DFT results

Crystal, Symmetry, Case, Method, Remark, Substitution energy [eV]
Ga5P3Se3, Pm, "Cl_Se (3-fold site), 1-in-9 replacement", GGA-PBEsol, -, 0.77
Y2Ir3GaSi4 (yttrium iridium gallium silicide), C222, "Pb_Si (site 3 of 3), 1-in-12 replacement", r²SCAN, -, 1.56
tetradymite-type Sb2SeTe2, R-3m, "Ag_Sb, 1-in-14 replacement", HSE06+D3(BJ), doubtful: it includes the strain energy of another functional's geometry, 0.64
Cu2CdGeTe4, I-42m, "Rh_Cd, 1-in-4 replacement", HSE, doubtful: it includes the strain energy of another functional's geometry, 1.54
pyrite-type CdO2, -, "F_O, 1-in-16 replacement", BLYP+D3(BJ), doubtful: it includes the strain energy of another functional's geometry, -1.39
HfZrTi4N6 (hafnium zirconium titanium nitride), P3m1, "C_N (site 2 of 6), 1-in-24 replacement", GGA-PBEsol, -, 1.70
Mg-La-Sn compound MgLaSn, P63/mmc, "In_Mg, 1-in-12 replacement", HSE, doubtful: it includes the strain energy of another functional's geometry, 0.17
Hf4Zr2C5 (hafnium zirconium carbide), R-3m, "vanadium substitutional on hafnium (site 1 of 2), 1-in-12 replacement", GGA-PBEsol, -, -0.18
Mg2HgS3 (magnesium mercury sulfide), Fdd2, "Sb_Hg, 1-in-4 replacement", r²SCAN, -, 1.64
NaO2Cl, C2/c, "Br_Cl, 1-in-6 replacement", GGA-PBEsol, -, 0.14
Sn3Te2S2, P-1, "Se_Te, 1-in-10 replacement", GGA-PBEsol, -, -0.23
C11b Cr2Al, -, "Ge_Al, 1-in-9 replacement", MACE-MPA-0 (machine-learned potential), -, 0.19